Simulation summary

H2* + F* → HF* + H* on the aluminum-terminated (110) surface of Al3Ta by harmonic transition-state theory on rev-vdW-DF2 (remark: this method missed its lab check on barriers) -> log10 of the forward rate constant in s⁻¹ (200 °C, per site at unit coverages) -5.8, log10 of the forward rate constant in s⁻¹ (300 °C, per site at unit coverages) -3.0, log10 of the forward rate constant in s⁻¹ (400 °C, per site at unit coverages) -1.1, log10 of the backward rate constant in s⁻¹ (300 °C, per site at unit coverages) 12.0
amorphous Ga-Zn-O with Ga:Zn = 1:2, Zn atom (bonded to 4 O; 3.32 Å from the defect) at an O vacancy holding one H (charge -1; as H on metal; the missing O was bonded to 4 Zn; nearest metals Zn at 1.6 Å, Zn at 1.8 Å, Zn at 1.9 Å, Zn at 2.1 Å and Zn at 2.9 Å) by LAK on r²SCAN geometries (remark: such values missed their lab check; a learned potential made the glass; it may ionize in a larger cell; metals trap two of the electrons, and in HSE06 such forms are almost never as stable as charge +1; the sign means little, as η is near 1) -> quadrupole coupling C_Q of ⁶⁷Zn 31.5 MHz
m-HfO2, interstitial He (He_i) diffusion, path: the lowest for long-range travel within one plane, charge 0 by DFT-HSE06 (remark: not checked against measurements) -> lowest principal value of the saddle's elastic dipole less the ground state's orientation average (positive if it expands the crystal) 1.1 eV, middle principal value of the saddle's elastic dipole less the ground state's orientation average (positive if it expands the crystal) 7.6 eV, highest principal value of the saddle's elastic dipole less the ground state's orientation average (positive if it expands the crystal) 10.4 eV
bare silicon (001) wafer surface, 2×1 reconstructed, reaction SbH3(g) → SbH2* + H* (dissociative adsorption; SbH2 goes to the Si atom and H to the Ge atom) at the two atoms of one dimer (bare Si and bare Ge), cell cross-section 2.36 nm² parallel to the surface by r²SCAN+rVV10 (remark: not checked against measurements) -> adsorption energy before reaction (negative if bound) -1.02 eV, reaction energy (from the separated reactants to the product) -2.24 eV
amorphous phase of In-Ga-Zn-O with 4:1:1 cation stoichiometry, In atom (neighbours O at 2.04, 2.07, 2.13 and 2.15 Å; nearest metal Zn at 3.14 Å; 2.51 Å from the defect) at an O vacancy holding one H (charge 0; as H on metal; the missing O was bonded to 1 In and 2 Ga; nearest metals In at 1.9 Å, Zn at 2.0 Å, In at 2.4 Å, In at 2.5 Å and Ga at 3.4 Å) by HSE06 on r²SCAN geometries (remark: a learned potential made the glass; the structure isn't a minimum in HSE06; this form is never the stable one in HSE06) -> net s spin on the atom (in its PAW sphere) -0.001 electrons, net p spin on the atom (in its PAW sphere) 0.000 electrons, net d spin on the atom (in its PAW sphere) 0.004 electrons
gas-phase reaction Ir(thd)(cod) → Ir(cod) + thd, cod: 1,5-cyclooctadiene, thd: 2,2,6,6-tetramethyl-3,5-heptanedionato by PBE0-D3(BJ) (remark: not checked against measurements) -> bond dissociation enthalpy at 298 K 493.9 kJ/mol, reaction entropy at 298 K and 1 bar 247 J/(mol K)
a free-standing (110) film of 8 cation layers cut from monoclinic (P21/c) Hf0.5Zr0.5O2, Hf and Zr in alternate planes, at +1.5% biaxial strain, bare by r²SCAN+rVV10 (remark: not checked against measurements) -> in-plane stress along the cell's 5.35 Å edge (of the equally strained bulk crystal, positive if tensile) 3.86 GPa, in-plane stress perpendicular to the cell's 5.35 Å edge (of the equally strained bulk crystal, positive if tensile) 6.14 GPa, in-plane shear stress magnitude along the cell's 5.35 Å edge (of the equally strained bulk crystal) 0.01 GPa, surface stress along the cell's 5.35 Å edge (positive if tensile) -1.51 N/m, surface stress perpendicular to the cell's 5.35 Å edge (positive if tensile) 1.48 N/m, magnitude of the shear surface stress along the cell's 5.35 Å edge 0.14 N/m
RuCl4 + AlCl2 → AlCl3 + RuCl3 reaction with all species adsorbed on Al-terminated RuAl(100) by RPBE//rev-vdW-DF2 (remark: this method puts whole depositions too far uphill; a bond is so stretched that an adsorbate may be little more than its pieces) -> reaction energy (each species adsorbed separately) -0.82 eV
dissociation of adsorbed AlClF2 into adsorbed AlClF and F on the Al/Co-terminated CoAl(110) surface by optB88-vdW//rev-vdW-DF2 (remark: this method puts whole depositions too far uphill) -> reaction energy (each species adsorbed separately) 0.64 eV
reaction [Al(H2O)6]³⁺ + H2NSO3⁻ ⇌ [Al(H2NSO3)(H2O)5]²⁺ + H2O in aqueous solution, ligand, in any protonation state: sulfamate by r²SCAN-D4/SMD//B3LYP-D4 with no outer waters (remark: the same calculation in ωB97M-V/SMD missed its lab check; the method's mean absolute error on like measurements is 8.8 log units) -> log10 of the binding constant at 25 °C 4.5
gas-phase reaction HiPr-amd → CH3CH(CH3)NC(CH3)NC(CH3)CH3 + H2, HiPr-amd: N,N'-diisopropylacetamidine by PBE0-D3(BJ) -> magnitude of the transition state's imaginary frequency 1040 cm-1, C-H distance in the transition state (breaking bond) 1.759 Å, N-H distance in the transition state (breaking bond) 1.475 Å, H-H distance in the transition state (forming bond) 0.90 Å
H2 on the Ni/Si-terminated NiSi(010) surface (b < a < c setting) by rev-vdW-DF2 (remark: this method missed its lab check) -> adsorption energy (negative if bound) -0.10 eV
Si(nPr)(OMe)3 adsorbed on α-cristobalite SiO2(101) with 4.9 single silanols per nm², coverage 0.61 per nm², intact by HSE06-D3//r²SCAN+rVV10 (remark: the same calculation in r2SCAN+rVV10 missed its lab check) -> adsorption energy (negative if bound) -1.16 eV
otherwise H-covered GaN(0001), reaction OH* + H* → H2O(g) (recombinative desorption) at two neighbouring top atoms (Ga-OH and Ga-H), H on three top atoms in four, 1.05 nm² cell by transition-state theory on r²SCAN+rVV10 (remark: this method missed its lab check on barriers; the products lie above the transition state) -> log10 of the rate constant of crossing the barrier in s⁻¹ (700 °C) 4.4, log10 of the rate constant of crossing the barrier in s⁻¹ (900 °C) 5.8, log10 of the rate constant of crossing the barrier in s⁻¹ (1100 °C) 6.8
the reaction Ru(PF3)5(g) + 5/3 O3(g) → Ru(s) + 5 POF3(g) by ωB97M(2) with measured sublimation enthalpies (remark: the same calculation in ωB97M-V missed its lab check) -> reaction enthalpy at 298 K -15.04 eV
bare Rh(111), Cl atom (bonded to 3 Rh of the surface) of reacted AlCl3 (split into AlCl2 (on Rh) and Cl (on Rh)), coverage 1.01 per nm² by PBEsol ΔSCF on r²SCAN+rVV10 geometries (remark: not checked against measurements; other products may be lower) -> core-level Cl 2p3/2 binding-energy shift (relative to Cl bonded to Al in gaseous AlCl3, after adding the adsorbate-free surface's work function) -2.28 eV